Relaxed structures from a DFT study of O on Sb's site at the Al core of the 30° Shockley partial in AlSb (F-43m)

They can include metastable forms and reference structures, such as a clean host or a free molecule. Learned potentials proposed many of the starting structures, and made any amorphous part.

The defect in the perfect supercell (Al288OSb287, charge -2, net moment 1 μB), relaxed in r2SCAN:
576
Lattice="22.7057 -21.4071 0 22.7057 21.4071 0 0 0 17.4789" pbc="T T T"
Sb 17.655 -15.173 -0.001
Al 20.178 -14.276 -0.001
Sb 12.614 -11.597 -0.001
Sb 20.181 -11.598 0.002
Al 15.137 -10.703 0
Al 22.708 -10.707 0.002
Sb 15.136 -8.025 0.001
Sb 22.696 -8.03 0.011
Al 10.091 -7.13 -0.001
Al 17.661 -7.132 0.003
Al 25.223 -7.142 0.016
Sb 17.659 -4.454 0.001
Sb 25.231 -4.464 0.016
Al 12.613 -3.554 -0.001
Al 20.187 -3.569 0.006
Al 27.764 -3.583 0.011
Sb 20.184 -0.892 0.001
Sb 27.75 -0.902 0.016
Al 22.712 -0.006 0.006
Al 30.274 -0.009 0.015
Sb 30.272 2.67 0.009
Al 25.233 3.561 0.004
Al 32.797 3.556 0.002
Sb 32.797 6.236 0
Al 27.754 7.129 -0.001
Al 35.319 7.131 0
Sb 30.173 -8.015 0.054
Sb 32.733 -4.402 0.07
Sb 33.957 -7.956 1.959
Al 34.054 -10.628 2.072
Al 36.508 -7.155 2.095
Al 13.858 3.635 2.149
Sb 13.84 6.323 2.106
Sb 18.885 13.378 2.137
Al 21.437 -17.842 2.183
Sb 21.442 -15.165 2.184
Sb 29.016 -15.147 2.176
Al 16.396 -14.277 2.184
Al 23.967 -14.27 2.183
Sb 16.397 -11.598 2.186
Sb 23.973 -11.595 2.186
Sb 31.538 -11.565 2.158
Al 11.354 -10.703 2.184
Al 18.922 -10.704 2.188
Al 26.504 -10.702 2.178
Sb 11.353 -8.025 2.184
Sb 18.917 -8.026 2.192
Sb 26.459 -8.027 2.217
Al 13.877 -7.129 2.186
Al 21.444 -7.139 2.198
Al 28.978 -7.133 2.24
Sb 6.305 -4.455 2.182
Sb 13.875 -4.452 2.184
Sb 21.446 -4.462 2.194
Sb 28.996 -4.455 2.222
Sb 36.56 -4.475 2.172
Al 8.828 -3.555 2.182
Al 16.399 -3.558 2.187
Al 23.975 -3.576 2.201
Al 39.078 -3.586 2.175
Sb 1.254 -0.892 2.18
Sb 8.829 -0.878 2.18
Sb 16.396 -0.88 2.179
Sb 23.97 -0.897 2.195
Sb 31.52 -0.872 2.22
Sb 39.092 -0.905 2.181
Al 3.777 0.007 2.181
Al 11.351 0.026 2.179
Al 18.924 0.003 2.185
Al 26.497 -0.01 2.201
Al 34.056 -0.025 2.182
Al 41.612 -0.011 2.181
Sb 3.783 2.682 2.181
Sb 11.348 2.702 2.172
Sb 18.921 2.678 2.175
Sb 26.492 2.669 2.192
Sb 34.058 2.658 2.185
Sb 41.621 2.668 2.183
Al 6.307 3.588 2.178
Al 21.447 3.564 2.183
Al 29.016 3.56 2.197
Al 36.578 3.555 2.183
Sb 21.446 6.241 2.173
Sb 29.014 6.238 2.188
Sb 36.58 6.235 2.184
Al 16.385 7.145 2.158
Al 23.969 7.131 2.181
Al 31.538 7.13 2.186
Al 8.834 7.173 2.167
Sb 16.395 9.813 2.15
Sb 23.97 9.808 2.174
Sb 31.538 9.809 2.183
Al 18.911 10.703 2.157
Al 26.492 10.699 2.181
Sb 26.489 13.377 2.178
Al 21.413 14.266 2.16
Al 29.011 14.275 2.181
Sb 21.431 16.943 2.175
Al 23.954 17.838 2.178
Al 31.513 -3.543 2.252
Al 32.807 -7.144 4.274
Sb 15.122 2.711 4.337
Sb 17.653 6.247 4.342
Al 12.605 7.18 4.322
Sb 20.181 9.813 4.343
Sb 12.59 9.854 4.28
Al 15.121 10.71 4.325
Sb 15.096 13.383 4.291
Sb 22.692 13.379 4.346
Al 17.623 14.263 4.327
Sb 22.703 -18.731 4.368
Al 25.226 -17.834 4.367
Sb 17.658 -15.167 4.37
Sb 25.23 -15.159 4.368
Al 20.181 -14.272 4.37
Al 27.757 -14.261 4.364
Sb 12.615 -11.598 4.37
Sb 20.185 -11.595 4.372
Sb 27.759 -11.587 4.37
Al 15.138 -10.702 4.371
Al 22.713 -10.706 4.374
Al 30.289 -10.696 4.359
Sb 15.137 -8.024 4.373
Sb 22.699 -8.029 4.39
Sb 30.276 -8.022 4.399
Al 10.09 -7.13 4.368
Al 17.663 -7.131 4.379
Al 25.225 -7.142 4.408
Sb 10.089 -4.452 4.367
Sb 17.66 -4.452 4.374
Sb 25.227 -4.464 4.396
Sb 32.788 -4.466 4.408
Sb 40.351 -4.467 4.359
Al 5.039 -3.563 4.365
Al 12.612 -3.554 4.368
Al 20.19 -3.57 4.381
Al 27.754 -3.576 4.41
Al 35.312 -3.587 4.369
Sb 5.042 -0.886 4.366
Sb 12.61 -0.876 4.364
Sb 20.186 -0.893 4.372
Sb 27.752 -0.897 4.396
Sb 35.315 -0.906 4.373
Sb 42.881 -0.897 4.366
Al 7.565 0.014 4.365
Al 15.13 0.03 4.356
Al 22.714 -0.008 4.382
Al 30.275 -0.001 4.411
Al 37.834 -0.013 4.369
Al 45.402 -0.001 4.366
Sb 7.566 2.689 4.364
Sb 22.709 2.67 4.37
Sb 30.273 2.676 4.391
Sb 37.839 2.667 4.37
Al 10.089 3.594 4.361
Al 17.655 3.575 4.356
Al 25.235 3.558 4.379
Al 32.8 3.553 4.374
Al 40.36 3.562 4.369
Sb 25.232 6.236 4.368
Sb 32.798 6.234 4.371
Sb 10.086 6.266 4.355
Al 20.176 7.137 4.351
Al 27.756 7.124 4.377
Al 35.32 7.13 4.37
Sb 27.756 9.804 4.367
Al 22.702 10.702 4.354
Al 30.276 10.701 4.368
Sb 30.274 13.38 4.366
Al 25.216 14.271 4.357
Sb 25.221 16.948 4.363
Al 20.166 17.832 4.362
Al 34.066 -10.684 6.497
Sb 34.038 -8.015 6.511
Al 36.566 -7.156 6.504
Al 39.087 -3.582 6.55
Sb 16.389 -0.871 6.546
Al 11.348 0.02 6.55
Sb 11.347 2.694 6.547
Sb 18.918 2.677 6.542
Al 13.869 3.596 6.532
Al 21.442 3.567 6.55
Sb 21.441 6.243 6.538
Sb 13.863 6.269 6.514
Al 16.391 7.143 6.525
Al 23.965 7.133 6.548
Al 8.834 7.158 6.548
Sb 16.393 9.816 6.51
Sb 23.97 9.81 6.539
Al 18.913 10.704 6.524
Al 26.491 10.703 6.547
Sb 18.904 13.379 6.515
Sb 26.485 13.38 6.542
Al 21.427 14.268 6.532
Al 29.008 14.275 6.548
Sb 21.435 16.945 6.547
Al 23.956 17.839 6.549
Al 21.44 -17.839 6.554
Sb 21.445 -15.162 6.555
Sb 29.015 -15.152 6.552
Al 16.397 -14.274 6.556
Al 23.971 -14.267 6.556
Sb 16.4 -11.596 6.556
Sb 23.977 -11.592 6.56
Sb 31.539 -11.579 6.554
Al 11.352 -10.705 6.555
Al 18.925 -10.702 6.559
Al 26.508 -10.702 6.565
Sb 11.35 -8.026 6.554
Sb 18.926 -8.024 6.566
Sb 26.513 -8.027 6.582
Al 29.052 -7.151 6.618
Al 13.872 -7.129 6.555
Al 21.457 -7.139 6.582
Sb 6.303 -4.455 6.551
Sb 13.872 -4.45 6.554
Sb 21.451 -4.462 6.57
Sb 29.023 -4.473 6.591
Sb 36.57 -4.474 6.556
Al 8.825 -3.558 6.552
Al 16.394 -3.551 6.554
Al 23.982 -3.579 6.587
Al 31.556 -3.605 6.625
Sb 1.256 -0.891 6.552
Sb 8.826 -0.882 6.551
Sb 23.974 -0.9 6.572
Sb 31.541 -0.921 6.587
Sb 39.097 -0.902 6.554
Al 3.779 0.006 6.552
Al 18.92 0.002 6.553
Al 26.503 -0.016 6.586
Al 34.06 -0.022 6.567
Al 41.617 -0.007 6.553
Sb 3.783 2.681 6.553
Sb 26.495 2.664 6.569
Sb 34.058 2.66 6.561
Sb 41.623 2.672 6.554
Al 29.023 3.544 6.587
Al 6.306 3.582 6.551
Al 36.578 3.557 6.557
Sb 29.017 6.227 6.566
Sb 36.58 6.237 6.556
Al 31.538 7.125 6.558
Sb 31.537 9.805 6.554
Sb 22.704 -18.73 8.739
Al 25.227 -17.832 8.739
Sb 17.66 -15.167 8.74
Sb 25.233 -15.158 8.741
Al 20.183 -14.271 8.741
Al 27.76 -14.258 8.743
Sb 12.613 -11.602 8.74
Sb 20.19 -11.593 8.743
Sb 27.77 -11.587 8.75
Al 15.135 -10.705 8.741
Al 22.72 -10.702 8.749
Sb 15.132 -8.026 8.741
Al 10.088 -7.13 8.737
Al 17.655 -7.13 8.743
Sb 10.088 -4.452 8.737
Sb 17.655 -4.451 8.74
Sb 40.354 -4.467 8.735
Al 5.039 -3.562 8.736
Al 12.61 -3.553 8.739
Al 20.184 -3.567 8.749
Sb 5.042 -0.886 8.737
Sb 12.608 -0.876 8.737
Sb 20.18 -0.89 8.741
Sb 42.882 -0.896 8.737
Al 7.565 0.014 8.737
Al 15.13 0.025 8.735
Al 22.707 -0.003 8.748
Al 37.833 -0.017 8.744
Al 45.403 0 8.738
Sb 7.567 2.688 8.737
Sb 15.124 2.703 8.728
Sb 22.704 2.674 8.738
Sb 37.84 2.664 8.742
Al 10.089 3.594 8.735
Al 17.656 3.572 8.725
Al 25.229 3.562 8.746
Al 40.36 3.562 8.74
Sb 17.656 6.243 8.711
Sb 25.228 6.241 8.735
Sb 32.796 6.226 8.743
Sb 10.088 6.265 8.737
Al 20.178 7.136 8.722
Al 27.751 7.133 8.741
Al 35.317 7.125 8.742
Al 12.611 7.165 8.709
Sb 12.608 9.829 8.687
Sb 20.189 9.811 8.706
Sb 27.751 9.811 8.734
Al 15.13 10.706 8.693
Al 22.707 10.703 8.721
Al 30.274 10.703 8.737
Sb 15.127 13.377 8.69
Sb 22.702 13.38 8.716
Sb 30.271 13.381 8.735
Al 17.642 14.262 8.707
Al 25.223 14.272 8.727
Sb 25.222 16.949 8.735
Al 20.167 17.833 8.734
Al 30.303 -10.693 8.769
Sb 22.74 -8.026 8.761
Sb 30.323 -8.022 8.804
Al 25.287 -7.151 8.794
Al 32.891 -7.207 8.834
Sb 25.255 -4.472 8.771
Sb 32.809 -4.517 8.806
Al 27.794 -3.602 8.799
Al 35.317 -3.602 8.765
Sb 27.767 -0.92 8.771
Sb 35.317 -0.917 8.751
Al 30.31 -0.076 8.807
Sb 30.286 2.621 8.768
Al 32.798 3.543 8.752
Al 21.438 -17.84 10.924
Sb 21.446 -15.163 10.925
Sb 29.024 -15.145 10.927
Al 16.393 -14.28 10.925
Al 23.972 -14.266 10.927
Sb 16.396 -11.6 10.925
Sb 23.986 -11.591 10.932
Al 11.352 -10.704 10.923
Al 18.921 -10.704 10.926
Al 26.521 -10.699 10.948
Al 34.09 -10.591 10.863
Sb 11.349 -8.025 10.923
Sb 18.919 -8.026 10.925
Al 36.488 -7.202 10.86
Al 13.872 -7.129 10.925
Al 21.448 -7.14 10.929
Sb 6.304 -4.454 10.921
Sb 13.871 -4.451 10.924
Sb 21.448 -4.462 10.931
Sb 36.565 -4.505 10.945
Al 8.826 -3.555 10.923
Al 16.395 -3.555 10.925
Al 23.979 -3.577 10.943
Al 39.069 -3.595 10.921
Sb 1.256 -0.89 10.923
Sb 8.827 -0.879 10.923
Sb 16.391 -0.877 10.92
Sb 23.969 -0.898 10.932
Sb 39.094 -0.912 10.927
Al 3.779 0.009 10.923
Al 11.348 0.026 10.923
Al 18.919 0.005 10.924
Al 26.498 -0.015 10.943
Al 34.055 -0.048 10.948
Al 41.612 -0.012 10.923
Sb 34.055 2.64 10.934
Sb 3.785 2.684 10.924
Sb 11.346 2.702 10.924
Sb 18.917 2.68 10.915
Sb 26.492 2.665 10.929
Sb 41.622 2.668 10.924
Al 36.574 3.544 10.93
Al 6.309 3.591 10.924
Al 13.865 3.612 10.916
Al 21.442 3.568 10.92
Al 29.017 3.555 10.931
Sb 21.442 6.244 10.91
Sb 29.013 6.235 10.923
Sb 36.578 6.227 10.927
Sb 13.856 6.29 10.917
Al 16.394 7.135 10.895
Al 23.965 7.135 10.918
Al 31.535 7.129 10.925
Al 8.84 7.187 10.927
Sb 16.42 9.8 10.863
Sb 23.967 9.812 10.911
Sb 31.535 9.808 10.922
Al 18.929 10.701 10.891
Al 26.489 10.704 10.918
Sb 18.928 13.375 10.886
Sb 26.486 13.381 10.915
Al 21.442 14.269 10.903
Al 29.009 14.276 10.92
Sb 21.434 16.946 10.92
Al 23.956 17.841 10.921
Sb 31.568 -11.556 10.954
Sb 26.584 -8.027 10.976
Sb 29.057 -4.501 10.987
Sb 31.567 -1.028 10.992
Al 29.168 -7.179 11.085
Al 31.634 -3.761 11.105
Sb 33.973 -7.967 11.15
Al 15.159 10.694 13.036
Sb 15.178 13.357 12.995
Sb 22.702 -18.732 13.109
Al 25.226 -17.831 13.11
Sb 17.655 -15.175 13.11
Sb 25.235 -15.157 13.11
Al 20.177 -14.277 13.109
Al 27.761 -14.249 13.115
Sb 12.613 -11.599 13.108
Sb 20.182 -11.599 13.11
Sb 27.793 -11.581 13.124
Al 15.136 -10.704 13.109
Al 22.709 -10.707 13.111
Sb 15.135 -8.025 13.109
Sb 22.706 -8.031 13.111
Al 10.088 -7.129 13.107
Al 17.659 -7.131 13.11
Al 25.237 -7.149 13.115
Sb 10.089 -4.452 13.107
Sb 17.657 -4.453 13.109
Sb 25.239 -4.469 13.125
Sb 40.348 -4.472 13.105
Al 5.041 -3.559 13.106
Al 12.611 -3.554 13.108
Al 20.186 -3.568 13.114
Al 27.776 -3.593 13.149
Al 35.264 -3.644 13.143
Sb 35.313 -0.951 13.126
Sb 5.045 -0.883 13.107
Sb 12.61 -0.877 13.106
Sb 20.182 -0.891 13.109
Sb 27.757 -0.909 13.125
Sb 42.878 -0.899 13.108
Al 7.567 0.022 13.107
Al 15.132 0.023 13.105
Al 22.709 -0.004 13.115
Al 30.286 -0.024 13.117
Al 37.822 -0.038 13.116
Al 45.4 -0.001 13.109
Sb 37.835 2.647 13.114
Sb 7.572 2.698 13.109
Sb 15.128 2.701 13.098
Sb 22.705 2.673 13.106
Sb 30.275 2.659 13.111
Al 10.09 3.619 13.109
Al 17.657 3.577 13.1
Al 25.231 3.562 13.111
Al 32.797 3.553 13.112
Al 40.353 3.551 13.11
Sb 17.657 6.25 13.088
Sb 25.228 6.24 13.104
Sb 32.797 6.234 13.109
Sb 10.086 6.292 13.12
Al 20.18 7.137 13.094
Al 27.752 7.13 13.107
Al 35.318 7.129 13.109
Al 12.596 7.23 13.107
Sb 20.184 9.812 13.086
Sb 27.752 9.809 13.103
Sb 12.619 9.906 13.06
Al 22.704 10.703 13.096
Al 30.274 10.703 13.106
Sb 22.702 13.38 13.095
Sb 30.272 13.381 13.105
Al 17.669 14.264 13.073
Al 25.223 14.273 13.102
Sb 25.225 16.95 13.105
Al 20.161 17.832 13.107
Al 30.323 -10.649 13.175
Sb 30.533 -7.999 13.271
Sb 32.87 -4.795 13.31
Al 33.143 -7.504 14.573
O 34.861 -8.27 14.873
Al 34.223 -10.045 15.058
Al 36.426 -7.405 15.12
Al 21.425 -17.856 15.293
Sb 21.435 -15.177 15.293
Sb 29.039 -15.129 15.291
Al 16.395 -14.276 15.293
Al 23.96 -14.277 15.292
Sb 16.397 -11.598 15.294
Sb 23.965 -11.602 15.296
Sb 31.725 -11.458 15.295
Al 11.353 -10.703 15.293
Al 18.922 -10.704 15.295
Al 26.494 -10.706 15.292
Sb 11.351 -8.025 15.292
Sb 18.92 -8.026 15.296
Sb 26.463 -8.033 15.307
Al 29 -7.182 15.287
Al 13.875 -7.13 15.294
Al 21.448 -7.139 15.298
Sb 36.495 -4.655 15.292
Sb 6.305 -4.454 15.291
Sb 13.873 -4.452 15.293
Sb 21.446 -4.462 15.3
Sb 29.033 -4.486 15.325
Al 39.012 -3.674 15.291
Al 8.827 -3.555 15.292
Al 16.397 -3.557 15.294
Al 23.976 -3.577 15.305
Al 31.571 -3.574 15.299
Sb 39.064 -0.971 15.294
Sb 1.258 -0.891 15.292
Sb 8.829 -0.878 15.291
Sb 16.394 -0.879 15.29
Sb 23.97 -0.898 15.3
Sb 31.527 -0.895 15.307
Al 3.78 0.012 15.292
Al 11.35 0.025 15.29
Al 18.922 0.004 15.293
Al 26.498 -0.011 15.305
Al 34.051 -0.022 15.294
Al 41.585 -0.044 15.292
Sb 41.608 2.643 15.293
Sb 3.789 2.687 15.292
Sb 11.349 2.7 15.287
Sb 18.92 2.679 15.285
Sb 26.491 2.669 15.297
Sb 34.057 2.661 15.297
Al 6.311 3.605 15.291
Al 13.866 3.61 15.282
Al 21.445 3.567 15.29
Al 29.017 3.555 15.297
Al 36.576 3.555 15.294
Sb 21.444 6.243 15.281
Sb 29.014 6.236 15.292
Sb 36.579 6.236 15.294
Sb 13.866 6.288 15.268
Al 23.967 7.133 15.288
Al 31.536 7.129 15.293
Al 16.395 7.156 15.27
Al 8.843 7.271 15.295
Sb 16.394 9.824 15.259
Sb 23.969 9.81 15.283
Sb 31.536 9.809 15.291
Al 18.914 10.699 15.27
Al 26.49 10.702 15.288
Sb 18.918 13.374 15.267
Sb 26.488 13.38 15.287
Al 21.435 14.267 15.281
Al 29.01 14.276 15.291
Sb 21.437 16.944 15.287
Al 23.958 17.84 15.29
Al 32.636 -7.052 17.152
Sb 12.549 10.005 17.283
Al 30.305 -10.68 17.424
Al 12.576 7.296 17.389
Sb 15.069 13.367 17.381
Al 17.599 14.257 17.423
Sb 22.699 -18.735 17.476
Al 25.223 -17.835 17.474
Sb 25.228 -15.161 17.476
Al 27.753 -14.255 17.467
Sb 27.771 -11.585 17.47
Sb 10.09 -4.452 17.477
Sb 40.344 -4.477 17.468
Al 5.042 -3.559 17.476
Al 35.279 -3.623 17.46
Sb 5.046 -0.882 17.476
Sb 12.611 -0.877 17.475
Sb 35.31 -0.933 17.471
Sb 42.875 -0.904 17.475
Al 7.568 0.024 17.475
Al 15.133 0.022 17.474
Al 37.823 -0.028 17.472
Al 45.397 -0.004 17.474
Sb 7.574 2.7 17.472
Sb 15.13 2.7 17.463
Sb 22.708 2.672 17.477
Sb 37.836 2.656 17.476
Al 10.094 3.617 17.468
Al 17.659 3.578 17.468
Al 40.355 3.554 17.476
Sb 25.23 6.239 17.474
Sb 10.092 6.292 17.455
Sb 17.657 6.25 17.457
Al 20.18 7.136 17.466
Sb 20.184 9.811 17.457
Sb 27.754 9.808 17.474
Al 15.116 10.703 17.453
Al 22.704 10.701 17.467
Al 30.275 10.703 17.477
Sb 22.702 13.378 17.466
Sb 30.274 13.381 17.476
Al 25.224 14.271 17.473
Sb 25.226 16.949 17.474
Al 20.16 17.826 17.468
